Simulation summary

Sr6RhSb2 (space group P-62m) / MS-B86bl / density of states within about 0.2 eV of the Fermi energy 0.805 states/eV per atom
monoclinic iron(II) pyrophosphate (space group C2/m) / r2SCAN meta-GGA / unit cell dimension a 6.523 Å / cell parameter along the b axis 8.020 Å / unit-cell parameter c 4.700 Å
orthorhombic LaUW2B8 (lanthanum uranium tungsten boride) (space group Amm2) / HSE06 hybrid DFT (remark: doubtful: it includes the strain energy of another functional's geometry) / mixing enthalpy with respect to Cmmm UWB4 and Cmmm LaWB4 26.01 meV/atom
intermetallic MgSc2Ir, film, in (110) orientation,, thickness t ≈ 9 Å (ordered-cell indices), Ru substitution at the outermost Ir sites / HISS / calculated bandgap energy 0.00 eV